First-principles data

When interstitial Cl in ZrO2 (Pca21) is calculated with HSE06 (remark: the guest may have taken a host atom's site), the shortest Cl–Zr separation, defect charge +1 is 2.40 angstrom, the shortest Cl–Zr separation, defect charge -1 is 2.39 angstrom and the shortest Cl–Zr separation, defect charge -2 is 2.41 angstrom.